DFT results

r²SCAN run on Ni4RuCo3Si4 (Pm, No. 6) finished: magnetic moment per atom = 0.33 μ_B/atom
PBEsol run on Cu2Sb-type AlMnGe finished: magnetic moment per atom = 0.58 μ_B/atom [measured: saturation moment per atom 0.567 μB (Cu2Sb type, spontaneous moment)]
r²SCAN run on Ru2CoCu (P-6m2), (11-20) surface, 3.9 Å film finished: magnetic moment per atom = 0.98 μ_B/atom
HSE06 run on CoPd2 (I4/mmm), (001) surface, 16.6 Å film finished: magnetic moment per atom = 0.95 μ_B/atom